Computed values

formula, space group, system, method, remark, result
MoTaN, No. 129, "vanadium on the Ta site, 1 of 8 replaced", HSE06 hybrid DFT, -, density of states within about 0.4 eV of the Fermi level 0.231 states/eV per atom
CuAgCo2, No. 139, -, EAM (force field), doubtful: it relaxed to a cell whose proportions differ from the given one's by over 8%, lowest optical phonon at the zone centre (negative if imaginary) 130.9 cm⁻¹
MgCd3Zn2Se6, Cm, -, r²SCANh, -, calculated band gap 1.99 eV
Zr3Ta4C7, Cm, "Hf substituting for Zr (site 2 of 3), 1 in 9", r2SCAN meta-GGA, -, density of states within about 0.4 eV of the Fermi level 0.256 states/eV per atom
(1 1 0)-oriented SnZr8 surface, No. 139, film thickness 6.8 Å, HSE06 hybrid DFT, -, density of states within about 0.2 eV of the Fermi level 1.541 states/eV per atom
BiSnAu2, -, "(001)-oriented film, approximately 8 Å in thickness, {10-10}-oriented with respect to the parent hexagonal axes", DFT-LDA, -, calculated band gap 0.00 eV
SiP, No. 160, "2D sheet, 2-layer", PBEsol+D3(BJ), -, hole mass (harmonic mean over directions) 5.582 m_e
Ru2LaGeP, No. 107, "neutral interstitial La, 25-atom simulation cell, with respect to the elemental phases", r²SCAN-L, doubtful: it includes the strain energy of another functional's geometry, formation energy 6.46 eV
MoWTa2P4, No. 187, "Zr on the Ta site, 1 of 8 replaced", DFT (PBEsol), -, density of states within about 0.4 eV of the Fermi level 0.395 states/eV per atom
(0 0 1)-oriented RhLaBN surface, No. 129, film thickness 14.9 Å, HSE06 hybrid DFT, -, density of states within about 0.2 eV of the Fermi level 0.192 states/eV per atom
Ni5GeSi, P4/mmm, "In substituting for Ge, 1 in 4", HSE06 hybrid DFT, -, substitution energy 0.92 eV
Pt2Cu, P3m1, "Au substituting for Cu (next to 3 Cu and 9 Pt), 1 in 12", DFT (PBEsol), -, substitution energy 0.34 eV